Mg2GeSi in Amm2 by HISS => density of states within about 0.2 eV of the Fermi level 0.280 states/eV per atom
CuGePTe in R3m by HSE06 => density of states within about 0.2 eV of the Fermi level 0.208 states/eV per atom, mean Fermi velocity 4.322 10⁵ m/s
monoclinic ScSb2S4Br in C2/m, monoclinic by r²SCAN (remark: without LO-TO splitting) => highest zone-center phonon frequency 311 cm⁻¹
tetragonal Mg2ScPd3 in P4/mmm, tetragonal, under uniaxial strain of +3% in the [110] direction by HSE06 => computed band gap 0.00 eV